Computed values

r²SCANh gives Al2Ga4P4S3 in Imm2 a formation energy of -0.80 eV per atom.
vdW-DF3-opt2 predicts that B4F2Mg3 in P-3m1 has a formation energy of -1.23 eV per atom.
PBE0 predicts that NaO6ScTi2 in P21/m has a formation energy of -3.16 eV per atom.
r²SCAN+U gives BeO6V2 in C2 a formation energy of -2.46 eV per atom.
r²SCAN+rVV10 gives TlAg4In3S8 in P-4m2 a formation energy of -0.46 eV per atom.
DFT (r2SCAN) gives Be2Ge3O8 in Pmn21 a formation energy of -2.12 eV per atom.
r²SCAN+rVV10 predicts that TlAlW2O8 in P-3m1 has a formation energy of -2.36 eV per atom.
DFT (r2SCAN) predicts that NaBa4Al2B8O18Cl3 in P42nm has a formation energy of -2.92 eV per atom.
DFT (r2SCAN) predicts that B4BaBe4O21Si4Sr2 in Pmn21 has a formation energy of -3.00 eV per atom.
hybrid DFT (HSE06) predicts that B2Ba3O12Ti3 in P-62m has a formation energy of -3.07 eV per atom.
DFT (PBEsol) gives Sc3HfN4 in Pm-3m a formation energy of -2.10 eV per atom.
DFT (PBEsol) predicts that In3O2 in P-3m1 has a formation energy of -1.04 eV per atom.